Simulation summary

| formula | case | method | result |
|---|---|---|---|
| intermediate 1 in the scission of the Hf-O bond of HfO₂ (cluster model Hf(OH)₃-OHf(OH)₃) by HF in an aqueous medium | 1 further explicit water, etchant at 1 mol/L, a path on which the metal first binds the new group; at this point: with the bond whole and a new group other than water on the metal | B3LYP-D4/C-PCM | Hf-O distance (bond to the leaving group) 2.035 Å; Hf-F distance (new bond) 2.028 Å; angle between the new bond and the bond to the leaving group 157 degrees |
| gas-phase reaction Hf(CH₃O)₃(OH) + H₂O → Hf(CH₃O)₂(OH)₂ + CH₃OH | - | ωB97X-D3(BJ) | Hf-O distance (new bond in the first product) 1.94 Å; Hf-O Mayer bond order (new bond in the first product) 0.98; Hirshfeld charge on the Hf in the first product 0.88 e; H-O distance (new bond in the second product) 0.96 Å; H-O Mayer bond order (new bond in the second product) 0.98 |